DFT results

With r2SCAN, we obtain for Ti3RePt2 [P4/mmm] a ΔHf of -0.82 eV/atom. With r2SCAN+D3(BJ), we obtain for In4AlSb2P3 [Cm] a ΔHf of -0.31 eV/atom. With rVV10, we obtain for NiSe6Br2 [P-1] a ΔHf of -0.19 eV/atom. With HSE06+D3(BJ), we obtain for ZrTiV2S8 [C2/m] a ΔHf of -1.38 eV/atom. Calculations on HfRuNiZn [Pmmm] with vdW-DF (remark: doubtful: it includes the strain energy of another functional's geometry) yield a ΔHf of -0.50 eV/atom. Calculations on RhNi2Zn3 [P4/mmm] with TM yield a ΔHf of -0.33 eV/atom. With r2SCAN, we obtain for ZnGa7 [Fm-3m] a ΔHf of 0.14 eV/atom. With PET-MAD-S 1.6 (machine-learned potential), we obtain for Y2PBi [P4/nmm] a ΔHf of -1.11 eV/atom. Calculations on Y6In3PN2 [C2/m] with r2SCAN yield a ΔHf of -1.18 eV/atom. Calculations on Lu4Te5S [Pm] with PBEsol yield a ΔHf of -1.38 eV/atom. With r2SCAN+rVV10+SOC, we obtain for Pb4SiGe3 [R3m] (remark: doubtful: it includes the strain energy of another functional's geometry) a ΔHf of 0.33 eV/atom. With rev-vdW-DF2, we obtain for CaAg2SiS3Se [P1] (remark: doubtful: it includes the strain energy of another functional's geometry) a ΔHf of -0.85 eV/atom. With PET-MAD-S 1.6+D3(BJ) (machine-learned potential), we obtain for KSnAlF6 [P1] (remark: doubtful) a ΔHf of -3.26 eV/atom. With PBEsol, we obtain for LaRuGe2 [R-3m] a ΔHf of -0.64 eV/atom. With HSE06, we obtain for YLuNb2O8 [Cm] a ΔHf of -3.22 eV/atom. Calculations on In6Al2Sb5As3 [Cm] with PBEsol yield a ΔHf of -0.13 eV/atom. Calculations on K2SnSeTe [P21/m] with BLYP (remark: doubtful: it includes the strain energy of another functional's geometry) yield a ΔHf of -0.90 eV/atom. With r2SCAN+rVV10, we obtain for BiSbSeTe2 [P2/m] a ΔHf of -0.27 eV/atom. With PBEsol, we obtain for TiZrW2Si2 [I4mm] a ΔHf of -0.53 eV/atom. With LDA, we obtain for C5Si3 [Pm] (remark: doubtful: it includes the strain energy of another functional's geometry) a ΔHf of 0.13 eV/atom. With PBEsol, we obtain for MgSn2 [C2/m] a ΔHf of -0.07 eV/atom. Calculations on Ti3Pt2Ga [P4/mmm] with r2SCAN+SOC yield a ΔHf of -0.81 eV/atom. With SevenNet-l3i5 (machine-learned potential), we obtain for Zn2Sn2AsBi2Sb [P1] a ΔHf of -0.02 eV/atom. Calculations on Pb2Ge7Si [Cm] with HSE06 yield a ΔHf of 0.16 eV/atom. Calculations on NaLi5O6 [Cm] with MACE-MPA-0 (machine-learned potential) yield a ΔHf of -1.42 eV/atom. With RPA@r2SCAN, we obtain for LaAlSn [P-6m2] a ΔHf of -0.67 eV/atom. With LDA, we obtain for Cs4NaLi3Se4 [I-42m] a ΔHf of -1.36 eV/atom. With HSE06, we obtain for Ca2La4Pb2ON [I4/mmm] a ΔHf of -1.27 eV/atom. With r2SCAN, we obtain for AgZnVS2O2 [C2] a ΔHf of -1.26 eV/atom. Calculations on LaAgSe2 [P2/m] with LAK (remark: doubtful: it includes the strain energy of another functional's geometry) yield a ΔHf of -1.48 eV/atom. Calculations on Mg3Zn3S2Te4 [Cm] with HSE06 yield a ΔHf of -0.92 eV/atom. Calculations on ScZn2SbS3O3 [P1] with SCAN+rVV10 (remark: doubtful: it includes the strain energy of another functional's geometry) yield a ΔHf of -1.48 eV/atom.